According to HISS+SOC, InAsS$_4$ in I-4 (remark: without LO-TO splitting) has a top optical phonon of 445 cm⁻¹.
At the DFT (PBEsol) level, Mg$_2$Cd$_2$ZnS$_5$ in R3m shows a mean electron mass of 0.26 electron masses.
According to MACE-MPA-0 (machine-learned potential), V3WNi3Si5 in R3m has an energy of formation of -0.11 eV per atom.
According to DFT (r2SCAN), BaPd$_2$S$_4$ in P2$_1$/m ((001) plane strained biaxially by -0.8%) has a volume of 22.3 Å³ per atom.
At the DFT (PBEsol) level, Cd$_2$Zn$_2$SeTe$_3$ in Amm2 shows a hole mass (harmonic mean over directions) of 0.138 m_e and an energy relative to the Fmm2 order of 7.083 meV/atom.
According to LAK, Fe$_2$Pd$_3$Ni$_3$ in Pm ((001) plane strained biaxially by +0.75%) has a calculated band gap of 0.00 eV.
According to MS-B86bl, SbB4P5 in R3m (remark: doubtful: it includes the strain energy of another functional's geometry) has an energy of formation of -0.24 eV per atom.
According to SCAN, MgSnCSe in Aem2 (remark: doubtful: it includes the strain energy of another functional's geometry) has an energy relative to the I212121 order of 51.78 meV/atom.
According to DFT (r2SCAN), Sc$_2$BiSbO$_6$ in R3 has a shear modulus (Hill average) of 39.54 GPa, a Young's modulus (Hill average) of 90.51 GPa, an elastic constant C11 of 137.9 GPa, an elastic constant C12 of 43.49 GPa and an elastic constant C13 of -4.20 GPa.
According to DFT (LDA), MoMnIrGe in F-43m (under uniaxial strain of -2% in the [001] direction) has a density of states within about 0.2 eV of the Fermi level of 0.354 states/eV per atom, a mean Fermi velocity of 3.416 10⁵ m/s, a spin polarisation near the Fermi level of 29.09 %, a largest spin moment on one atom of 2.510 μB, a magnetocrystalline anisotropy (positive for an easy axis) of -0.077 meV/atom and a magnetocrystalline anisotropy per volume (positive for an easy axis) of -0.929 MJ/m³.
At the DFT (PBEsol) level, FeGe$_2$ in I4/mcm shows a volume of 13.7 Å³ per atom.
According to DFT (PBEsol), CuFeCoSnGe in Pmma (ferromagnetic alignment) has a calculated band gap of 0.00 eV.